Calculated properties

Crystal	Symmetry	System	Method	Result
trigonal ordered In₀.₅Ga₀.₅Se₀.₅Te₀.₅	P3m1, no. 156	nanosheet, 3 monolayers	PBE+D3(BJ)	mean distance to the nearest neighbour 2.646 Å; height between the outermost atoms 21.75 Å; mean spacing of the layers 8.279 Å
tetragonal zinc orthosilicate (Zn₂SiO₄)	I4̄2d, no. 122	(110)-oriented surface, 7.5 Å slab	DFT (PBEsol)	mean distance to the nearest neighbour 1.700 Å; distance between the film's outermost nuclei 7.058 Å; shortest distance between two atoms 1.595 Å
rhombohedral ordered Cd₀.₇₅Zn₀.₂₅S₀.₅Se₀.₅	R3m, no. 160	(112̄0)-oriented surface, 4.1 Å slab	DFT (PBEsol)	mean distance to the nearest neighbour 2.421 Å; distance between the film's outermost nuclei 2.794 Å; shortest distance between two atoms 2.240 Å
monoclinic Hf₃S₅Se	Cm, no. 8	nanosheet, 2 monolayers	PBE+D3(BJ)	mean distance to the nearest neighbour 2.549 Å; height between the outermost atoms 8.962 Å; mean spacing of the layers 5.863 Å
rhombohedral VSiC₂	R3m, no. 160	(112̄0)-oriented surface, 7.7 Å slab	DFT (PBEsol)	mean distance to the nearest neighbour 1.857 Å; distance between the film's outermost nuclei 6.234 Å; shortest distance between two atoms 1.798 Å
trigonal ScCu₂AlO₄	P3̄m1, no. 164	(112̄0)-oriented surface, 6.0 Å slab	DFT-LDA	mean distance to the nearest neighbour 1.823 Å; distance between the film's outermost nuclei 4.627 Å; shortest distance between two atoms 1.769 Å
P2-NaCoO2	P63/mmc	(11-20) surface, 7.3 Å film	DFT (PBE)	mean distance to the nearest neighbour 1.973 Å; distance between the film's outermost nuclei 6.834 Å; shortest distance between two atoms 1.834 Å
rhombohedral Mo₃CP₂	R32, no. 155	(101̄0)-oriented surface, 7.8 Å slab	DFT (PBEsol)	mean distance to the nearest neighbour 2.225 Å; distance between the film's outermost nuclei 6.843 Å; shortest distance between two atoms 1.975 Å
Cd3SSeTe	Imm2	(100) surface, 4.4 Å film	DFT (PBE)	mean distance to the nearest neighbour 2.579 Å; distance between the film's outermost nuclei 4.343 Å; shortest distance between two atoms 2.476 Å
orthorhombic MgCuP	Pnma, no. 62	(100)-oriented surface, 12.9 Å slab	DFT (PBEsol)	mean distance to the nearest neighbour 2.418 Å; distance between the film's outermost nuclei 12.04 Å; shortest distance between two atoms 2.279 Å
orthorhombic HfMoP₂	Imm2, no. 44	(010)-oriented surface, 3.4 Å slab	DFT (PBE)	mean distance to the nearest neighbour 2.440 Å; distance between the film's outermost nuclei 4.839 Å; shortest distance between two atoms 2.409 Å
B20 MnSi	P213	(001) surface, 6.8 Å film	DFT (PBE)	mean distance to the nearest neighbour 2.349 Å; distance between the film's outermost nuclei 5.346 Å; shortest distance between two atoms 2.327 Å
FeCoNi	-	(010)-oriented film, approximately 9 Å thick, indexed in the ordered unit cell, with Mn on the outermost Fe sites	DFT (PBEsol)	mean distance to the nearest neighbour 2.428 Å; height between the outermost atoms 7.081 Å; distance from a replaced site to the nearest atom of the rest of the film 2.491 Å
orthorhombic NbVAsP	Imm2, no. 44	(100)-oriented surface, 8.3 Å slab	DFT (PBE)	mean distance to the nearest neighbour 2.439 Å; distance between the film's outermost nuclei 7.009 Å; shortest distance between two atoms 2.340 Å
trigonal ordered Si₁.₅Ge₀.₅C	P3m1, no. 156	(112̄0)-oriented surface, 6.5 Å slab	DFT (PBEsol)	mean distance to the nearest neighbour 1.942 Å; distance between the film's outermost nuclei 6.078 Å; shortest distance between two atoms 1.356 Å
orthorhombic Ti₉Se₂	Pbam, no. 55	(010)-oriented surface, 15.3 Å slab	DFT (PBEsol)	mean distance to the nearest neighbour 2.628 Å; distance between the film's outermost nuclei 13.82 Å; shortest distance between two atoms 2.565 Å